formula & case & functional & remark & result \\
\hline
yttrium- and vanadium-doped TiO2 anatase (1 Y and 1 V in place of titanium in 8 formula units) & most stable configuration found, fully relaxed cell, Cm symmetry, parent anatase axes a ≤ b & PBEsol on r2SCAN+rVV10 geometries & not checked against measurements; functionals give different space groups & mean Born effective charge of Ti along a 7.06 e; mean Born effective charge of Ti along b 6.28 e; mean Born effective charge of Ti along c 5.07 e; mean Born effective charge of Y along a 4.31 e; mean Born effective charge of Y along b 4.50 e; mean Born effective charge of Y along c 4.54 e \\
rutile TiO2 & stress-free, space group P42/mnm, the ideal rutile cell's axes a ≤ b & PBEsol on r2SCAN+rVV10 geometries & not checked against measurements & mean Born effective charge of Ti along a 6.29 e; mean Born effective charge of Ti along b 6.29 e; mean Born effective charge of Ti along c 7.65 e; mean Born effective charge of O along a -3.14 e; mean Born effective charge of O along b -3.14 e; mean Born effective charge of O along c -3.83 e \\
rutile TiO2 supercell (8 formula units) with 2 Ce substituting for Ti & one special quasirandom structure, relaxed to zero stress, P1, a ≤ b in the ideal rutile setting & PBEsol on r2SCAN+rVV10 geometries & not checked against measurements; the rutile cell is partly reconstructed & mean Born effective charge of Ti along a 5.61 e; mean Born effective charge of Ti along b 5.56 e; mean Born effective charge of Ti along c 6.91 e; mean Born effective charge of Ce along a 5.62 e; mean Born effective charge of Ce along b 5.78 e; mean Born effective charge of Ce along c 6.85 e \\
rutile TiO2 with 2 W for Ti and 1 Ti vacancy in 8 formula units & lowest arrangement found, stress-free, space group C2/m, the ideal rutile cell's axes a ≤ b & PBEsol on r2SCAN+rVV10 geometries & not checked against measurements; its symmetry isn't settled & mean Born effective charge of Ti along a 5.79 e; mean Born effective charge of Ti along b 5.79 e; mean Born effective charge of Ti along c 6.83 e; mean Born effective charge of W along a 8.50 e; mean Born effective charge of W along b 8.50 e; mean Born effective charge of W along c 7.12 e \\